First-principles data

hybrid DFT (HSE06) predicts that Hf substituting for Zn (Hf_Zn) in ordered Mg₀.₅Zn₀.₅Se [P-4m2, No. 115] (alloy with an ordered atomic arrangement) has a r_min(Hf–Se), charge state q = +2 of 2.51 angstrom, a displacement of Hf from the lattice site in charge state +2 of 0.01 angstrom, a r_min(Hf–Se), charge state q = +1 of 2.59 angstrom, a displacement of Hf from the lattice site in charge state +1 of 0.01 angstrom, a r_min(Hf–Se), charge state q = 0 of 2.53 angstrom and a displacement of Hf from the lattice site in charge state 0 of 0.42 angstrom.

DFT (r2SCAN) gives Si at the Σ13(510)[001] symmetric tilt GB in bcc W (interstitial segregant, 3.91 atoms/nm² of boundary) a d_min(Si-W) of 2.50 angstrom, a Bader charge on the silicon solute of -0.57 e and an expansion normal to the boundary relative to the clean boundary of 0.33 angstrom.

PBE0-D3(BJ)/SMD//B3LYP-D4 gives Si–C bond breaking by HF molecules in aqueous solution for SiF₃–CH₂F, a cluster model of an unexposed or plasma-treated low-k dielectric film (3 extra explicit H2O, [etchant] = 1 M, associative pathway) (remark: this method missed its lab check; the change with temperature is unreliable) a log10 of the Eyring rate constant per bond (s⁻¹) at 80 °C and 1 M etchant of -7.7.

RPBE on rescaled r2SCAN geometries gives an added oxygen atom in amorphous Ti₆₀Ni₄₀ (no ZPVE, mean of per-cell values) (remark: not checked against measurements; a learned potential made the glass) an absorption energy per atom at the most stable site relative to triplet-state O₂ gas of -4.95 eV.

rev-vdW-DF2 gives an adlayer of atomic B on Rh(100) (1.16 nm² cell) (remark: the surface itself rearranges; lies above a mixture of thinner and denser layers in rev-vdW-DF2) an electron work function at a surface coverage of 10.3 nm⁻² of 5.53 eV and an average Bader charge per adsorbate at a coverage of 10.3 nm⁻² of 0.26 e.

hybrid DFT (HSE06) gives antisite As on the Ga sublattice paired with antisite Ga on the As sublattice (As_Ga–Ga_As) in zinc-blende GaAs (charge +1, spin 1/2, about Cs symmetry, nucleus: As with 4 Ga at 2.45 to 2.46 Å, 8.0 Å from the atom with the most spin, mean of 2 alike) (remark: probably depends on the cell's size; sensitive to the k-mesh; the isotropic part lacks core polarization; in a test radical the isotropic part was over 25% off the all-electron value) a smallest-magnitude principal value of the ⁷⁵As hyperfine tensor of -0.24 MHz, an intermediate-magnitude principal value of the ⁷⁵As hyperfine tensor of -0.68 MHz and a largest-magnitude principal value of the ⁷⁵As hyperfine tensor of 26.3 MHz.

RPBE on rescaled PBEsol geometries predicts that the Ir(430) surface [Fm-3m, No. 225] (non-reconstructed, misoriented from the (110) plane) (remark: not checked against measurements) has a WF of 4.77 eV. Experiment gives Ir (fcc, Fm-3m) a work function of 5.3 eV (polycrystal).

rev-vdW-DF2 on r2SCAN+rVV10 geometries predicts that the reaction As-As + HF → As-F + H-As of one molecule with one As-As bond in a-As₂Se₃ (single bond picked as typical, 2.52 Å, attacked As with Se/As neighbour counts 2/1, leaving As with Se/As counts 2/1, angles 93° and 106° to the bond) (remark: the same calculation in r2SCAN+rVV10 missed its lab check on reaction energies; a learned potential made the glass) has a reaction energy ΔE referenced to the isolated molecule and the bare glass, negative if favorable of 0.49 eV.